With PBEsol, we obtain for the tetragonal FeGe₂Nb (100) surface (P4/nmm) (3.6 Å film) an electronic DOS in a window of about ±0.2 eV centered on the Fermi energy of 0.816 states/eV per atom, a spin polarization near the Fermi level of -5.25 % and a largest single-site spin moment (m_max) of 1.383 μB.

With MGGAC, we obtain for a (101̄0) thin film of Cd₂Pr (about 9 Å thick) an electronic DOS in a window of about ±0.2 eV centered on the Fermi energy of 1.119 states/eV per atom, a spin polarization near the Fermi level of 30.45 % and a largest single-site spin moment (m_max) of 2.407 μB.